In experiments on unstrained CuGaSe2 (I-42d), the band gap is 1.6 eV.
Task: estimate the DFT-HSE06 result for chalcopyrite CuGaSe2 (I-42d) (+1.6% uniaxial strain along [100], other dimensions held).
Answer: theoretical minimum direct band gap 1.295 eV, total energy per atom referenced to zero strain 1.565 meV atom⁻¹ and stress along the uniaxial loading direction (positive for tension) 1.408 GPa

Task: estimate the DFT-HSE06 result for Co4SiGe (P4/mmm) (remark: doubtful: the cells may be in different spin or electronic states, so their differences needn't come from the stated change).
Answer: mean atomic volume 13.4 A^3/atom

Task: estimate the DFT-r2SCAN result for Cd$_{2}$MgSTe$_{2}$ (Cm).
Answer: minimum optical phonon frequency ω$_{min}$ at the Γ point (imaginary modes negative) 42.07 1/cm, lattice thermal conductivity at 300 K, averaged over x, y and z 5.028 W m⁻¹ K⁻¹ and average κ$_{L}$ at 300 K (isotopically pure) 5.146 W m⁻¹ K⁻¹

Task: estimate the DFT-PBEsol result for Ca$_{4}$As$_{2}$BrI (R$\bar{3}$m).
Answer: mean atomic volume 28.6 A^3/atom

Task: estimate the MACE-MPA-0 (machine-learned potential) result for LaPt$_{2}$ZnSi$_{2}$ (P$\bar{3}$m1).
Answer: elastic stiffness coefficient c$_{44}$ 26.75 GPa, Hill-averaged Poisson ratio 0.388, polycrystalline P-wave velocity 3.962 km/s, shear sound speed (polycrystalline) 1.698 km/s and Debye characteristic temperature from elastic data 216.8 K

Task: estimate the DFT (LDA) result for La$_{2}$PdCuGe$_{2}$ (P$\bar{6}$m2) (uniaxially strained by +2.4% along [1$\bar{1}$00], zero transverse strain).
Answer: N(E) within ~0.2 eV of E$_{F}$ 0.661 states/eV per atom

Q: What does DFT-PBEsol give for Sc$_{2}$CuSn (P4/mmm)?
A: The Debye characteristic temperature from elastic data is 287.4 K.

Q: What does BLYP give for HfNbAg (P4/nmm)?
A: The theoretical band-gap energy is 0.00 eV.